Calculated properties

Within DFT-PBEsol, Cd3MnTe4 [Pmm2] (+4.5% biaxial strain in the (001) plane) is found to have a mean electron mass of 0.11 electron masses.
HgPbTe2 [P3m1, #156] was studied in rVV10 (remark: doubtful: the gap is so narrow that the bands may be inverted), where its mean electron mass equals 0.09 electron masses.
Within RPBE, TiZrBa2O6 [P4/mmm, #123] is found to have a mean electron mass of 0.65 electron masses.
Within WC, SnWO5 [Cm] is found to have a mean electron mass of 1.55 electron masses.
SiGe3O8 [C2] (+1% uniaxial strain along [010]) was studied in GLLB-SC, where its mean electron mass equals 0.56 electron masses.
thortveitite-type Mg2As2O7 [C2/m, #12] was studied in WC, where its mean electron mass equals 0.39 electron masses.
Within DFT-PBEsol, a nanosheet of In8Te2Se5S (-1.5% uniaxial strain in its plane, at right angles to a shortest lattice vector) is found to have a mean electron mass of 0.18 electron masses.
HfZnCu2S4 [I-4, #82] (-1% uniaxial strain along [110]) was studied in DFT-PBEsol, where its mean electron mass equals 0.56 electron masses.
Within DFT-PBE, α-AgSbS2 [C2/c, #15] is found to have a mean electron mass of 0.60 electron masses.
Within DFT-r2SCAN, PbHfSr2O6 [P4/m, #83] is found to have a mean electron mass of 0.36 electron masses.
SnGeSe2 [Pmc21, #26] (-2% uniaxial strain along [100]) was studied in GLLB-SC, where its mean electron mass equals 0.28 electron masses.
Within DFT-PBE, ilmenite-type TiZnO3 [R-3, #148] (remark: doubtful) is found to have a mean electron mass of 3.36 electron masses.
PbSi9 [I-4] (+1.8% shear strain between [110] and [001]) was studied in DFT-PBE (remark: doubtful), where its mean electron mass equals 0.27 electron masses.
Within PBE+D3(BJ), MoWS4 [R3m, #160] (+3% uniaxial strain along [11-20]) is found to have a mean electron mass of 0.65 electron masses.
Cu2O [Pn-3m, #224] was studied in DFT-PBEsol, where its mean electron mass equals 0.95 electron masses. In the lab, it shows an electron mass of 0.96 m_e.
Mo2W2Se3Te5 [P3m1, #156] (+1% uniaxial strain along [0001]) was studied in DFT (LDA) (remark: doubtful), where its mean electron mass equals 0.46 electron masses.
MgAg2GeS4 [Aem2, #39] was studied in DFT-PBEsol, where its mean electron mass equals 0.16 electron masses.
Within DFT-PBE, Sc2MgO4 [I4/mmm, #139] is found to have a mean electron mass of 0.87 electron masses.
Within DFT-PBE, Hf2SrBaO6 [P4/mmm, #123] is found to have a mean electron mass of 0.47 electron masses.
AlB3P4 [P-43m, #215] (+3% uniaxial strain along [111]) was studied in GFN1-xTB (tight binding), where its mean electron mass equals 0.08 electron masses.
InScYN3 [P3m1, #156] was studied in DFT-r2SCAN, where its mean electron mass equals 0.55 electron masses.
Within LAK, BaCsBr3 [Pnma, #62] (on the lattice of CsPbBr3) is found to have a mean electron mass of 0.79 electron masses.
SnHfPb2O6 [P4/mmm, #123] (at 2.5 GPa) was studied in DFT-PBE, where its mean electron mass equals 0.30 electron masses.
Within DFT-PBE, AsNbO4 [Cmcm, #63] (remark: doubtful) is found to have a mean electron mass of 0.55 electron masses.
Sn3Ge3N8 [Pm, #6] (+2.25% biaxial strain in the (001) plane) was studied in DFT-PBEsol, where its mean electron mass equals 0.15 electron masses.
Within WC, rock-salt SrTe [Fm-3m, #225] (-1.5% biaxial strain in the (001) plane) (remark: doubtful) is found to have a mean electron mass of 0.33 electron masses.
Within optB88-vdW, InScAsCl [R3m] (on the lattice of InGaAsCl) (remark: doubtful) is found to have a mean electron mass of 0.57 electron masses.
Within DFT-r2SCAN, ZrGeSi2O8 [P3, #143] (at 2 GPa) is found to have a mean electron mass of 0.62 electron masses.
Ti3ZrO8 [Pmm2] (on the lattice of Hf3ZrO8) was studied in DFT-PBE (remark: doubtful), where its mean electron mass equals 0.91 electron masses.
Within DFT-PBEsol, Al2In2AsSb3 [Pmm2, #25] is found to have a mean electron mass of 0.04 electron masses.
Within GFN1-xTB (tight binding), GeSi5N8 [Pm] is found to have a mean electron mass of 0.89 electron masses.
Sn4S7Se [Cm, #8] (+2% uniaxial strain along [001], other dimensions held) was studied in PBE+D3(BJ), where its mean electron mass equals 0.40 electron masses.